Calculated properties

Task: estimate the GGA-PBEsol result for Mo_Al in C16 CuAl2 (remark: not checked against measurements).
Answer: defect relaxation volume -3.4 Å3, slope of the defect formation energy versus biaxial strain in the (001) plane (tensile positive) -3 meV/% and strain coefficient of the formation energy for uniaxial stress along [100], tension positive -1 meV/%

Task: estimate the r2SCAN meta-GGA result for Pd_Si in MoSi2 in I4/mmm, No. 139.
Answer: defect relaxation volume (225-site supercell) 5.9 Å3, shortest defect–Si distance 2.49 Å, off-centre displacement of the Pd defect atom from its site 0.09 Å and QTAIM charge of the Pd defect atom -0.78 e

Task: estimate the HSE06 hybrid DFT result for Al_i in rutile GeO2 (most stable configuration on the diffusion path) (remark: not checked against measurements).
Answer: relaxation volume for q = +3, E_F at the VBM 16.4 Å3 and ΔV_rel (q = +3, E_F = E_C) 41.8 Å3

Q: What does r2SCAN meta-GGA give for Ru_i in α-Al2O3 in R-3c, No. 167 (most stable configuration on the diffusion path) (remark: not checked against measurements)?
A: The relaxation volume for q = +2, E_F at the VBM is 16.0 Å3 and the ΔV_rel (q = +2, E_F = E_C) is 31.9 Å3.

Task: estimate the DD-r²SCAN result for S_Si in Si-I (ground-state structure at each charge state q).
Answer: defect relaxation volume for q = 0 -1.1 Å3, biaxial strain coefficient of the formation energy, (001) plane, tensile strain positive, charge state q = 0 9 meV/% and strain derivative of the defect formation energy under uniaxial tension along [110], charge state 0 4 meV/%

Q: What does HSE06 hybrid DFT give for the (O_i–B_Si) defect complex in zinc-blende Si0.5Ge0.5 (ordered alloy, lowest-energy configuration for each charge state) (remark: not checked against measurements)?
A: The relaxation volume for q = -1, E_F at the VBM is -4.6 Å3, the ΔV_rel (q = -1, E_F = E_C) is -1.8 Å3, the min. slope of formation energy vs. (001) biaxial tensile strain across orientational variants of the defect, q = -1, E_F = VBM is 22 meV/%, the largest (most positive) strain derivative of the formation energy among defect orientations, (001) biaxial tension, charge state -1, Fermi level at the valence band maximum is 37 meV/%, the minimum ∂E_form/∂ε over orientations, uniaxial tension along [110] with lateral relaxation, charge state -1, Fermi level at E_v is -41 meV/% and the formation energy change per unit tensile strain under [110] uniaxial stress, highest value over orientations, q = -1, E_F at the valence band maximum is 65 meV/%.

Task: estimate the DD-r²SCAN result for Sb_Si in β-Si3N4 (ground-state structure at each charge state q) (remark: not checked against measurements).
Answer: relaxation volume for q = -1, E_F at the VBM 8.8 Å3, ΔV_rel (q = -1, E_F = E_C) 6.5 Å3, slope of defect formation energy vs. (001) biaxial tensile strain, charge state -1, Fermi level at VBM -347 meV/%, minimum ∂E_form/∂ε over orientations, uniaxial tension along [100] with lateral relaxation, charge state -1, Fermi level at E_v -251 meV/% and formation energy change per unit tensile strain under [100] uniaxial stress, highest value over orientations, q = -1, E_F at the valence band maximum 28 meV/%

Q: What does r2SCAN meta-GGA give for the (B_Si–B_C) defect complex in 3C-SiC (ground-state structure at each charge state q) (remark: not checked against measurements)?
A: The defect relaxation volume for q = 0 is 0.0 Å3, the biaxial strain coefficient of the formation energy, (001) plane, tensile strain positive, charge state q = 0 is -1 meV/%, the strain derivative of the defect formation energy for uniaxial stress along [110] (tensile strain positive), charge state 0, minimum over defect orientations is -2 meV/% and the strain sensitivity of the defect formation energy under [110] uniaxial tensile stress, signed maximum over orientations (q = 0) is 2 meV/%.